Computed values

DFT (PBEsol) run on Nb8MoW [P-1] finished: avg. distance from W to its 8 NNs = 2.778 Å
r2SCAN meta-GGA run on triclinic ordered Mo₀.₅W₀.₅V₄ [#2] finished: avg. distance from W to its 8 NNs = 2.614 Å